gaseous BeF2⁻, doublet, anion of: beryllium difluoride by ωB97X-D3(BJ) (remark: the ion is at best metastable) => charge on the Be atom from Hirshfeld population analysis (HPA) -0.24 e, Hirshfeld charge on each F atom -0.38 e, Hirshfeld spin population ρ$_{spin}$(Be) 0.90, Hirshfeld ρ$_s$ per F atom 0.05